First-principles data

| Compound | Space group | Case | Method | Result |
|---|---|---|---|---|
| Zn₂SrSb₂ (112̄0) | P3̄m1, trigonal | thickness t = 6.7 Å | DFT-PBEsol | nearest-neighbor distance averaged over all atoms 2.769 Å; extent of the slab's atomic coordinates along the surface normal 4.853 Å; shortest interatomic distance d_min 2.627 Å |
| ZrHf₃Se₈ | P2/m, monoclinic | ultrathin sheet, 1-layer | PBE+D3(BJ) | nearest-neighbor distance averaged over all atoms 2.675 Å; thickness excluding van der Waals radii 3.181 Å; a 3.746 Å; b-axis length 12.93 Å |
| AlCeSi (110) | I4₁md, tetragonal | thickness t = 4.4 Å | DFT-PBEsol | nearest-neighbor distance averaged over all atoms 2.612 Å; extent of the slab's atomic coordinates along the surface normal 2.976 Å; shortest interatomic distance d_min 2.421 Å |
| ZnCdMg₂O₄ (112̄0) | R3m, rhombohedral | thickness t = 6.2 Å | DFT-PBE | nearest-neighbor distance averaged over all atoms 2.004 Å; extent of the slab's atomic coordinates along the surface normal 5.055 Å; shortest interatomic distance d_min 1.906 Å |